Relaxed structures from a DFT study of W on Si's site at the C core of the Frank partial of vacancy type in SiC (P63mc)

They can include metastable forms and reference structures, such as a clean host or a free molecule. Learned potentials proposed many of the starting structures, and made any amorphous part.

The defect in the dipole's cell (C360Si359W, charge +2), relaxed in r2SCAN:
720
Lattice="15.9459 -19.0004 0.0069 16.0182 19.0004 0.1043 0 0 12.3107" pbc="T T T"
C 15.936 -9.073 0.032
Si 19.473 -8.433 0.049
C 21.252 -8.996 0.052
C 14.195 -6.486 0.051
C 19.481 -6.546 0.071
Si 15.984 -5.931 0.068
Si 21.236 -5.864 0.074
C 16.029 -4.059 0.103
C 21.253 -3.999 0.094
C 10.704 -3.709 0.066
Si 17.796 -3.438 0.108
Si 12.547 -3.341 0.103
C 17.869 -1.564 0.147
Si 21.359 -0.913 0.149
C 9.001 2.922 0.105
Si 10.757 3.78 0.131
Si 21.25 3.989 0.145
Si 16.038 4.06 0.146
C 10.694 5.621 0.106
Si 7.114 5.76 0.061
C 16.011 5.931 0.119
C 21.276 5.851 0.106
Si 12.468 6.389 0.111
Si 17.773 6.572 0.113
C 7.128 7.658 0.062
C 12.471 8.261 0.093
C 17.768 8.464 0.09
Si 10.663 8.691 0.082
Si 15.994 9.081 0.089
C 10.664 10.568 0.064
C 12.666 -1.503 0.187
Si 10.955 -0.883 0.209
Si 16.133 -0.935 0.157
C 10.986 0.932 0.219
C 16.119 0.93 0.187
Si 14.39 1.554 0.193
Si 19.541 1.552 0.218
C 14.293 3.411 0.152
C 19.492 3.422 0.152
C 21.275 0.916 0.301
W 9.009 0.931 0.485
Si 6.295 0.23 1.335
C 25.26 0.461 1.346
C 7.988 -3.337 1.441
Si 4.449 -2.324 1.436
C 4.482 -0.361 1.371
Si 0.785 0.326 1.433
C 16.786 -16.753 1.475
C 18.62 -14.201 1.524
C 13.234 -14.037 1.503
Si 15.03 -13.487 1.516
C 15.042 -11.569 1.545
C 9.731 -11.098 1.52
Si 13.285 -10.823 1.538
C 7.944 -8.388 1.506
Si 11.514 -8.151 1.541
C 6.16 -5.683 1.485
Si 7.965 -5.251 1.477
C 2.627 -2.903 1.452
Si 24.228 -1.102 1.539
C 30.896 -0.305 1.542
Si 27.186 0.532 1.481
C 6.369 2.268 1.486
Si 2.66 2.881 1.477
Si 20.403 -13.517 1.551
C 20.403 -11.591 1.575
Si 18.606 -10.995 1.563
C 18.599 -9.097 1.582
C 13.266 -8.929 1.556
C 23.925 -8.745 1.6
Si 16.83 -8.457 1.578
Si 22.118 -8.303 1.596
C 16.844 -6.567 1.603
C 22.118 -6.437 1.61
C 11.519 -6.263 1.559
Si 18.611 -5.937 1.613
Si 13.341 -5.834 1.591
Si 23.866 -5.708 1.6
C 18.646 -4.064 1.64
C 13.393 -3.979 1.636
C 23.844 -3.889 1.597
Si 15.183 -3.42 1.646
Si 20.397 -3.404 1.641
Si 9.802 -3.037 1.605
Si 25.498 -2.974 1.592
C 29.111 -2.931 1.568
C 27.366 2.522 1.565
Si 29.186 3.027 1.579
Si 8.039 3.349 1.645
Si 23.878 3.8 1.577
C 8.028 5.235 1.616
C 23.933 5.647 1.59
Si 25.754 6.002 1.603
Si 9.785 6.114 1.64
Si 20.416 6.507 1.643
C 9.799 7.987 1.624
Si 7.983 8.382 1.604
C 15.124 8.424 1.632
C 20.417 8.39 1.623
Si 23.994 8.719 1.611
Si 13.333 8.949 1.628
Si 18.656 9.075 1.625
C 13.32 10.845 1.607
C 18.641 10.974 1.607
Si 11.512 11.304 1.601
Si 22.199 11.404 1.607
Si 16.857 11.632 1.605
C 11.497 13.217 1.589
C 16.841 13.556 1.585
Si 13.217 14.091 1.582
Si 18.635 14.167 1.582
Si 14.971 16.756 1.558
C 15.267 -1.552 1.691
C 20.489 -1.543 1.681
Si 13.545 -0.919 1.719
Si 18.732 -0.937 1.69
C 13.534 0.924 1.73
C 18.693 0.928 1.746
Si 16.959 1.564 1.723
C 11.671 3.318 1.684
C 16.895 3.439 1.688
C 22.093 3.359 1.688
Si 13.416 3.995 1.684
Si 18.644 4.056 1.686
C 13.371 5.842 1.655
C 18.641 5.931 1.655
Si 15.13 6.54 1.654
C 9.867 -1.165 1.782
Si 11.8 1.511 1.797
Si 22.168 1.514 1.879
C 8.631 -0.175 2.197
C 7.215 -0.628 2.704
Si 24.48 1.275 2.832
Si 7.143 -2.572 2.949
Si 3.544 0.307 2.947
C 14.042 -16.691 3.008
Si 15.871 -16.096 3.019
Si 12.382 -13.297 3.047
Si 8.848 -7.859 3.046
C 8.832 -5.955 3.03
Si 5.298 -4.973 3.019
C 5.322 -3.03 2.986
C 1.715 -0.326 2.965
C 28.061 -0.268 3.043
C 3.589 2.235 3.009
Si 5.397 2.909 3.05
C 15.914 -14.172 3.051
Si 17.71 -13.554 3.066
C 17.718 -11.637 3.095
C 12.384 -11.383 3.073
Si 15.941 -10.969 3.089
Si 21.263 -10.881 3.122
Si 10.637 -10.572 3.063
C 15.936 -9.073 3.109
C 21.252 -8.996 3.129
C 10.6 -8.677 3.073
Si 14.179 -8.367 3.102
Si 19.473 -8.433 3.127
Si 24.799 -8.036 3.14
C 14.195 -6.486 3.127
C 19.481 -6.547 3.148
C 24.8 -6.168 3.138
Si 15.984 -5.931 3.144
Si 10.659 -5.577 3.096
Si 26.521 -5.264 3.135
C 10.701 -3.696 3.142
Si 22.992 -3.315 3.136
C 26.494 -3.335 3.129
Si 28.158 -2.331 3.102
C 23.155 -1.419 3.11
Si 29.959 0.357 3.078
C 24.698 3.094 3.095
Si 26.544 3.325 3.113
C 5.388 4.865 3.081
C 26.602 5.248 3.138
Si 7.114 5.759 3.147
Si 23.075 6.328 3.14
C 7.128 7.657 3.141
C 23.076 8.203 3.149
C 10.664 10.566 3.142
C 21.301 10.843 3.148
C 15.974 10.982 3.147
Si 14.175 11.555 3.142
Si 19.533 11.577 3.145
C 14.147 13.496 3.124
C 19.519 13.497 3.126
Si 15.926 14.187 3.121
C 15.903 16.117 3.101
Si 17.721 16.746 3.094
Si 21.236 -5.864 3.152
C 16.029 -4.059 3.179
C 21.253 -3.999 3.171
Si 17.796 -3.438 3.185
Si 12.547 -3.338 3.178
C 17.868 -1.564 3.222
Si 16.131 -0.936 3.231
Si 21.359 -0.913 3.226
C 8.985 2.871 3.193
C 14.29 3.41 3.227
C 19.492 3.422 3.229
Si 10.738 3.76 3.222
Si 21.25 3.989 3.222
Si 16.035 4.059 3.222
C 10.69 5.609 3.185
C 16.01 5.93 3.196
C 21.276 5.851 3.183
Si 12.464 6.384 3.191
Si 17.773 6.571 3.191
C 12.47 8.257 3.17
C 17.768 8.463 3.168
Si 10.663 8.69 3.161
Si 21.321 8.951 3.158
Si 15.993 9.08 3.167
C 12.668 -1.506 3.252
Si 10.961 -0.87 3.305
C 16.111 0.93 3.255
Si 14.379 1.553 3.268
Si 19.541 1.552 3.294
C 11.009 0.917 3.354
C 21.276 0.916 3.378
Si 9.204 1.043 3.535
C 4.473 -0.368 4.449
Si 6.305 0.216 4.361
C 25.259 0.461 4.424
C 7.991 -3.333 4.509
C 2.62 -2.907 4.532
Si 4.439 -2.324 4.515
Si 0.781 0.324 4.515
C 16.783 -16.753 4.553
C 18.618 -14.201 4.602
C 13.234 -14.037 4.581
Si 15.03 -13.487 4.594
Si 20.402 -13.517 4.629
C 15.042 -11.569 4.622
C 9.731 -11.098 4.598
Si 18.606 -10.995 4.641
Si 13.285 -10.823 4.616
C 13.265 -8.928 4.633
C 7.944 -8.389 4.584
Si 11.514 -8.149 4.617
C 11.518 -6.261 4.634
C 6.161 -5.683 4.562
Si 7.966 -5.243 4.555
C 29.11 -2.932 4.646
Si 24.228 -1.102 4.617
C 30.893 -0.306 4.621
Si 27.186 0.532 4.559
C 6.346 2.275 4.568
C 27.366 2.521 4.642
Si 2.658 2.881 4.558
Si 14.969 16.755 4.637
C 20.403 -11.591 4.651
C 18.599 -9.097 4.659
C 23.925 -8.746 4.678
Si 16.83 -8.457 4.655
Si 22.118 -8.303 4.673
C 16.844 -6.567 4.68
C 22.118 -6.437 4.687
Si 18.611 -5.937 4.69
Si 13.341 -5.833 4.667
Si 23.866 -5.708 4.678
C 18.646 -4.064 4.717
C 13.395 -3.98 4.71
C 23.844 -3.889 4.675
Si 15.184 -3.419 4.722
Si 20.398 -3.404 4.718
Si 9.809 -3.02 4.692
Si 25.497 -2.974 4.67
Si 29.187 3.027 4.657
Si 8.028 3.319 4.715
Si 23.878 3.8 4.655
C 8.029 5.22 4.693
C 23.933 5.647 4.667
C 13.372 5.843 4.733
C 18.64 5.931 4.733
Si 25.754 6.002 4.681
Si 9.78 6.106 4.719
Si 15.13 6.54 4.731
Si 20.416 6.506 4.72
C 9.799 7.984 4.701
Si 7.983 8.381 4.682
C 15.124 8.424 4.71
C 20.417 8.389 4.701
Si 23.994 8.719 4.689
Si 13.332 8.947 4.706
Si 18.655 9.074 4.704
C 13.32 10.844 4.685
C 18.64 10.973 4.688
Si 11.512 11.303 4.679
Si 22.2 11.405 4.685
Si 16.856 11.631 4.683
C 11.496 13.217 4.667
C 16.838 13.554 4.664
Si 13.217 14.09 4.66
Si 18.631 14.165 4.661
C 15.27 -1.553 4.765
C 20.489 -1.543 4.758
Si 13.546 -0.916 4.791
Si 18.732 -0.937 4.765
C 13.558 0.926 4.815
C 18.692 0.927 4.819
Si 16.957 1.563 4.796
C 11.677 3.321 4.766
C 16.894 3.438 4.764
C 22.093 3.359 4.765
Si 13.414 3.995 4.763
Si 18.643 4.056 4.763
C 9.937 -1.181 4.875
Si 11.826 1.509 4.869
Si 22.168 1.514 4.956
C 8.759 -0.087 5.155
C 7.285 -0.564 5.718
Si 24.479 1.275 5.91
Si 7.171 -2.524 6.002
C 1.715 -0.326 6.045
Si 3.551 0.304 6.019
C 14.042 -16.691 6.087
Si 15.871 -16.096 6.098
C 15.914 -14.172 6.129
Si 17.71 -13.554 6.144
Si 12.382 -13.297 6.124
Si 10.637 -10.571 6.14
C 10.601 -8.677 6.15
Si 8.848 -7.856 6.124
C 8.833 -5.953 6.107
Si 5.308 -4.958 6.094
C 5.341 -3.009 6.06
C 28.061 -0.269 6.121
C 3.585 2.236 6.087
Si 5.395 2.912 6.115
C 17.718 -11.637 6.173
C 12.384 -11.383 6.15
Si 15.942 -10.969 6.166
Si 21.264 -10.882 6.199
C 15.936 -9.073 6.187
C 21.252 -8.997 6.207
Si 14.179 -8.367 6.179
Si 19.473 -8.433 6.204
Si 24.799 -8.036 6.218
C 14.196 -6.487 6.203
C 19.481 -6.546 6.226
C 24.8 -6.167 6.216
Si 15.984 -5.931 6.221
Si 21.236 -5.864 6.229
Si 10.661 -5.578 6.174
Si 26.521 -5.264 6.212
C 21.253 -3.999 6.248
C 10.707 -3.708 6.22
Si 22.991 -3.315 6.213
C 26.494 -3.335 6.206
Si 28.158 -2.331 6.18
C 23.154 -1.419 6.187
Si 29.959 0.357 6.157
C 24.698 3.094 6.173
Si 26.544 3.325 6.191
C 5.384 4.87 6.16
C 26.602 5.248 6.216
Si 7.115 5.755 6.22
Si 23.075 6.328 6.218
C 7.128 7.656 6.218
C 23.077 8.203 6.226
C 12.47 8.257 6.248
C 17.768 8.463 6.247
Si 10.663 8.689 6.238
Si 21.321 8.952 6.236
Si 15.993 9.08 6.245
C 10.664 10.566 6.219
C 21.303 10.844 6.226
C 15.974 10.982 6.226
Si 14.175 11.555 6.22
Si 19.536 11.581 6.222
C 14.147 13.496 6.202
C 19.526 13.504 6.203
Si 15.926 14.187 6.2
C 15.902 16.117 6.18
Si 17.721 16.747 6.173
C 16.03 -4.059 6.255
Si 17.797 -3.438 6.262
Si 12.551 -3.34 6.254
C 17.872 -1.565 6.299
C 12.69 -1.511 6.333
Si 16.137 -0.936 6.306
Si 21.358 -0.913 6.304
C 16.125 0.929 6.335
Si 14.397 1.553 6.343
C 8.99 2.865 6.268
C 14.295 3.41 6.304
C 19.492 3.421 6.306
Si 10.738 3.756 6.296
Si 21.25 3.989 6.3
Si 16.037 4.059 6.3
C 10.691 5.608 6.263
C 16.011 5.931 6.274
C 21.276 5.85 6.261
Si 12.463 6.383 6.268
Si 17.773 6.571 6.268
Si 10.984 -0.871 6.376
C 11.045 0.919 6.431
Si 19.539 1.551 6.371
C 21.274 0.916 6.455
Si 9.23 1.031 6.557
Si 6.349 0.241 7.407
C 4.498 -0.356 7.519
C 25.259 0.461 7.502
C 16.784 -16.753 7.633
C 6.165 -5.676 7.639
Si 7.968 -5.232 7.628
C 7.998 -3.317 7.579
C 2.629 -2.901 7.609
Si 4.453 -2.31 7.587
Si 0.788 0.325 7.593
Si 27.186 0.532 7.637
C 6.352 2.288 7.642
Si 2.659 2.88 7.633
C 18.618 -14.201 7.68
C 13.234 -14.037 7.659
Si 15.03 -13.487 7.672
Si 20.402 -13.514 7.705
C 15.043 -11.569 7.7
C 20.402 -11.588 7.73
C 9.731 -11.098 7.676
Si 18.606 -10.994 7.718
Si 13.286 -10.823 7.693
C 18.598 -9.096 7.737
C 13.267 -8.929 7.711
Si 16.83 -8.457 7.733
C 7.945 -8.387 7.662
Si 11.516 -8.152 7.694
C 11.522 -6.268 7.71
Si 13.343 -5.837 7.744
Si 25.497 -2.974 7.748
C 29.111 -2.931 7.725
Si 24.227 -1.102 7.694
C 30.896 -0.305 7.701
C 27.366 2.522 7.72
Si 29.186 3.027 7.734
Si 23.878 3.8 7.732
C 23.933 5.647 7.745
C 11.497 13.217 7.745
C 16.842 13.557 7.742
Si 13.217 14.091 7.738
Si 18.637 14.171 7.737
Si 14.971 16.756 7.716
C 23.925 -8.745 7.755
Si 22.118 -8.303 7.751
C 16.843 -6.567 7.758
C 22.117 -6.437 7.765
Si 18.611 -5.937 7.768
Si 23.865 -5.708 7.756
C 18.645 -4.064 7.795
C 13.4 -3.985 7.786
C 23.844 -3.889 7.753
Si 15.188 -3.421 7.799
Si 20.397 -3.404 7.796
Si 9.818 -3.018 7.76
C 15.283 -1.556 7.844
C 20.489 -1.544 7.836
Si 18.732 -0.938 7.844
Si 8.033 3.321 7.774
C 11.686 3.326 7.844
C 16.895 3.438 7.842
C 22.092 3.359 7.843
Si 13.42 3.998 7.839
Si 18.644 4.056 7.841
C 8.03 5.222 7.769
C 13.375 5.845 7.811
C 18.641 5.931 7.811
Si 25.754 6.003 7.759
Si 9.78 6.109 7.792
Si 15.131 6.541 7.808
Si 20.416 6.507 7.798
C 9.798 7.986 7.778
Si 7.983 8.382 7.757
C 15.125 8.425 7.788
C 20.417 8.39 7.779
Si 23.994 8.72 7.767
Si 13.333 8.948 7.783
Si 18.656 9.076 7.781
C 13.32 10.845 7.762
C 18.641 10.976 7.765
Si 11.512 11.304 7.756
Si 22.202 11.409 7.762
Si 16.858 11.634 7.761
C 9.95 -1.179 7.941
Si 13.566 -0.917 7.862
C 13.581 0.926 7.891
C 18.695 0.927 7.9
Si 11.855 1.516 7.927
Si 16.962 1.562 7.876
Si 22.167 1.514 8.033
C 8.775 -0.07 8.205
C 7.294 -0.544 8.797
Si 24.479 1.275 8.988
C 5.35 -3.002 9.136
Si 7.18 -2.514 9.073
C 1.732 -0.323 9.124
Si 3.577 0.309 9.09
C 14.042 -16.69 9.165
Si 15.871 -16.096 9.175
C 15.914 -14.172 9.207
Si 17.71 -13.554 9.222
Si 12.381 -13.297 9.202
C 12.384 -11.382 9.228
Si 15.942 -10.969 9.244
Si 10.637 -10.571 9.218
C 10.601 -8.676 9.228
Si 8.847 -7.855 9.2
C 8.834 -5.949 9.183
Si 10.666 -5.587 9.246
Si 5.312 -4.953 9.169
C 28.062 -0.268 9.199
Si 29.96 0.358 9.234
C 3.593 2.239 9.165
Si 5.399 2.919 9.182
C 5.385 4.873 9.237
Si 17.73 16.751 9.249
C 17.718 -11.637 9.251
Si 21.263 -10.881 9.277
C 15.936 -9.073 9.265
C 21.252 -8.996 9.285
Si 14.179 -8.367 9.257
Si 19.472 -8.433 9.282
Si 24.799 -8.036 9.295
C 14.195 -6.486 9.283
C 19.48 -6.546 9.304
C 24.8 -6.167 9.294
Si 15.983 -5.931 9.301
Si 21.236 -5.864 9.307
Si 26.521 -5.264 9.29
C 16.029 -4.059 9.336
C 21.252 -3.999 9.326
C 10.718 -3.721 9.286
Si 17.796 -3.438 9.341
Si 12.56 -3.346 9.328
Si 22.991 -3.315 9.291
C 26.494 -3.335 9.284
Si 28.158 -2.331 9.258
C 23.154 -1.419 9.265
C 9.002 2.882 9.34
C 24.698 3.093 9.25
Si 26.543 3.325 9.269
C 26.602 5.248 9.293
C 10.693 5.616 9.339
Si 7.113 5.759 9.29
C 21.276 5.851 9.339
Si 23.075 6.328 9.296
Si 12.466 6.387 9.344
Si 17.774 6.572 9.346
C 7.128 7.659 9.294
C 23.077 8.204 9.304
C 12.47 8.259 9.326
C 17.769 8.464 9.324
Si 10.663 8.691 9.314
Si 21.321 8.953 9.314
Si 15.994 9.082 9.322
C 10.664 10.567 9.296
C 21.304 10.847 9.303
C 15.975 10.984 9.303
Si 14.176 11.557 9.297
Si 19.538 11.584 9.3
C 14.149 13.497 9.28
C 19.53 13.508 9.28
Si 15.929 14.19 9.277
C 15.908 16.12 9.257
C 17.871 -1.565 9.381
C 12.709 -1.518 9.403
Si 11.017 -0.877 9.416
Si 16.135 -0.936 9.388
Si 21.358 -0.913 9.382
C 16.127 0.929 9.418
Si 14.401 1.553 9.422
C 14.296 3.411 9.384
C 19.492 3.421 9.385
Si 10.75 3.77 9.366
Si 21.25 3.989 9.378
Si 16.039 4.06 9.378
C 16.012 5.931 9.351
C 11.08 0.913 9.487
C 21.275 0.916 9.534
Si 19.54 1.551 9.45
Si 9.29 1.07 9.564
Si 6.376 0.273 10.489
C 4.53 -0.352 10.607
C 25.259 0.461 10.58
C 16.786 -16.752 10.709
C 13.234 -14.036 10.736
Si 15.03 -13.487 10.749
C 7.945 -8.387 10.738
C 6.167 -5.673 10.716
Si 7.97 -5.235 10.707
C 8.006 -3.308 10.663
C 2.638 -2.897 10.687
Si 4.465 -2.308 10.663
Si 0.79 0.326 10.667
Si 27.186 0.533 10.714
C 6.365 2.299 10.718
Si 2.662 2.882 10.709
C 18.62 -14.2 10.758
Si 20.403 -13.516 10.783
C 15.042 -11.569 10.778
C 20.403 -11.59 10.809
C 9.731 -11.098 10.753
Si 18.606 -10.995 10.796
Si 13.286 -10.823 10.771
C 18.599 -9.097 10.815
C 13.266 -8.929 10.789
C 23.924 -8.744 10.833
Si 16.83 -8.457 10.811
Si 22.117 -8.302 10.829
Si 11.515 -8.151 10.774
C 16.844 -6.567 10.836
C 22.117 -6.436 10.843
C 11.519 -6.265 10.791
Si 18.611 -5.937 10.846
Si 13.341 -5.835 10.825
Si 23.865 -5.708 10.833
C 23.844 -3.889 10.831
Si 9.837 -3.059 10.818
Si 25.497 -2.974 10.825
C 29.112 -2.931 10.802
Si 24.227 -1.102 10.772
C 30.898 -0.304 10.776
C 27.366 2.522 10.798
Si 29.187 3.028 10.812
Si 8.038 3.341 10.833
Si 23.878 3.8 10.81
C 8.03 5.232 10.844
C 23.933 5.647 10.823
Si 25.754 6.003 10.836
Si 7.982 8.383 10.835
Si 23.994 8.719 10.844
C 13.32 10.846 10.84
C 18.642 10.977 10.842
Si 11.512 11.304 10.833
Si 22.203 11.409 10.839
Si 16.859 11.635 10.838
C 11.497 13.217 10.822
C 16.844 13.559 10.819
Si 13.218 14.091 10.815
Si 18.64 14.173 10.814
Si 14.972 16.757 10.792
C 18.646 -4.064 10.874
C 13.395 -3.98 10.871
Si 15.185 -3.42 10.881
Si 20.397 -3.404 10.874
C 15.271 -1.554 10.929
C 20.489 -1.543 10.915
Si 13.55 -0.915 10.946
Si 18.732 -0.937 10.924
C 11.684 3.331 10.919
C 16.895 3.439 10.922
C 22.092 3.359 10.921
Si 13.425 4.001 10.917
Si 18.644 4.056 10.919
C 13.375 5.846 10.888
C 18.641 5.931 10.889
Si 9.783 6.115 10.869
Si 15.132 6.542 10.886
Si 20.416 6.507 10.876
C 9.798 7.989 10.856
C 15.125 8.426 10.865
C 20.417 8.39 10.856
Si 13.333 8.95 10.86
Si 18.656 9.077 10.859
C 9.997 -1.224 10.967
C 13.571 0.927 10.975
C 18.694 0.927 10.98
Si 11.851 1.526 10.99
Si 16.961 1.563 10.958
Si 22.168 1.514 11.112
C 8.889 -0.17 11.177
C 7.39 -0.509 11.91
Si 24.48 1.275 12.066
C 14.043 -16.69 12.242
Si 5.316 -4.957 12.249
C 5.361 -2.992 12.215
Si 7.201 -2.543 12.182
C 1.727 -0.323 12.197
Si 3.563 0.311 12.164
C 3.595 2.237 12.242
Si 15.871 -16.096 12.252
C 15.915 -14.172 12.284
Si 17.71 -13.554 12.299
Si 12.381 -13.297 12.28
C 17.718 -11.637 12.328
C 12.384 -11.383 12.306
Si 15.941 -10.969 12.322
Si 10.637 -10.571 12.296
C 10.601 -8.677 12.306
Si 14.179 -8.367 12.335
Si 8.847 -7.858 12.278
C 8.832 -5.952 12.261
Si 10.661 -5.585 12.331
Si 28.158 -2.331 12.335
C 23.155 -1.419 12.343
C 28.062 -0.268 12.276
Si 29.96 0.358 12.31
Si 5.401 2.913 12.26
C 24.698 3.094 12.328
Si 26.544 3.325 12.346
C 5.389 4.866 12.318
C 15.906 16.12 12.334
Si 17.727 16.75 12.325
Si 21.263 -10.881 12.355
Si 24.799 -8.036 12.373
C 24.8 -6.167 12.371
Si 26.522 -5.264 12.367
Si 22.992 -3.315 12.369
C 26.494 -3.335 12.361
C 26.602 5.248 12.371
Si 23.075 6.328 12.373
C 23.077 8.204 12.381
Si 21.321 8.952 12.39
C 21.304 10.845 12.379
C 15.975 10.983 12.38
Si 14.175 11.557 12.375
Si 19.539 11.583 12.377
C 14.149 13.497 12.357
C 19.532 13.51 12.358
Si 15.928 14.189 12.354
